Calculated properties

hybrid DFT (HSE06) run on CmPt2 (Fd-3m), at 6 GPa finished: volume = 18.4 Å³/atom
DFT (r2SCAN) run on Ag5Mn (Amm2) (remark: not the ground state) finished: density of states within about 0.2 eV of the Fermi energy = 0.334 states/eV per atom, spin polarisation near the Fermi level = -17.40 %, largest atomic spin magnetic moment = 4.420 μ_B
MN12-L run on AuAlB4 (P6/mmm) finished: density of states within about 0.2 eV of the Fermi energy = 0.136 states/eV per atom
DFT-PBEsol run on ZnPtTaLi (F-43m) finished: bulk modulus = 174 GPa
DFT (LDA) run on Sn3NiFe2 (Cmmm) finished: formation energy per atom = -0.16 eV atom⁻¹
rev-vdW-DF2 run on Ti2Hf2SSe7 (P3m1) finished: unit-cell parameter a = 3.622 Å, c-axis length = 24.15 Å, mass density = 6.279 g/cm³, average nearest-neighbor distance = 2.591 Å
MACE-MPA-0 (machine-learned potential) run on AuSi2 (Pbca) finished: volume = 17.6 Å³/atom
SevenNet-0 (machine-learned potential) run on InAlS2 (R-3m) finished: isotropic shear modulus μ (Hill approximation) = 21.68 GPa, Young's modulus (Voigt–Reuss–Hill average) = 56.89 GPa, stiffness matrix element C11 = 93.40 GPa, stiffness matrix element C12 = 31.22 GPa, stiffness matrix element C13 = 26.29 GPa, stiffness matrix element C33 = 100.4 GPa